V2Mo2Ge3Si5 [Amm2], Ti at the vanadium position (Ti_V) (next to 3 Ge and 7 Si), 1 in 6; DFT (PBEsol); DOS within ~0.4 eV of EF 0.355 states/eV per atom
HfZrW2C4 [C2/m], neutral Hf vacancy defect (Vac_Hf), 32-atom cell; r2SCAN meta-GGA; mean outward NN displacement Δr around the defect 0.017 Å; maximum atomic displacement in the host lattice 0.222 Å
211 MAX phase Ta2AlC; DFT (PBEsol); DOS within ~0.4 eV of EF 0.320 states/eV per atom
CoPtCu2 [P4mm], (110) surface, 5.6 Å film; r2SCAN meta-GGA; E_vac − EF 4.9 eV
A15 Cr3Pt [Pm-3n]; OFR2; DOS within ~0.4 eV of EF 1.378 states/eV per atom
K2PbCr2O8 [R-3m], neutral native Pb interstitial (Pb_i), 26-atom cell, from the pure elements; DFT-LDA (remark: doubtful: it includes the strain energy of another functional's geometry); defect formation energy 3.9 eV
SrPdAuAs2(100) slab [P4/nmm], 8.9 Å film; r2SCAN meta-GGA; DOS within ~0.2 eV of EF 0.379 states/eV per atom
Sc3SiC [Pm-3m], In at the Si position (In_Si), 1 in 7; DFT (PBEsol); ΔE_sub 0.0 eV
NbPtSi(001) slab [Pnma], 3.7 Å film; PET-OMat-S (machine-learned potential); specific surface energy 2.0 J/m^2
SrSc2O4 [Cmcm], neutral O vacancy defect (Vac_O) (next to 4 Sc), 42-atom cell, from the pure elements; DFT (PBEsol); defect formation energy 6.6 eV
Zr8N3O2(110) slab [C2/m], 5.5 Å film; r2SCAN meta-GGA; average nearest-neighbour interatomic distance 2.175 Å; film thickness t from the outermost nuclear positions 3.732 Å; shortest interatomic contact 2.133 Å
SrYIr4 [F-43m], Zr substituting for Y, 1 in 4; DFT (PBEsol); DOS within ~0.4 eV of EF 0.764 states/eV per atom